Computed values

Compound	Case	Functional	Remark	²⁷Al nuclear quadrupole coupling constant (NQCC) [MHz]	Local spin population from Voronoi analysis [electrons]
aluminium nitride	Na-for-Al substitution, charge +2, spin 1, about C3v symmetry, nucleus: Al with 4 N at 1.89 Å, 6.08 Å from the atom with the most spin	PBEsol on HSE06 geometries	the ground state is unsure; may be spin-contaminated	0.84	0.002